With r2SCAN+rVV10, we obtain for ordered GaP0.5As0.25Sb0.25 (I-42m, No. 121) an average volume per atom of 23 Å³ per atom.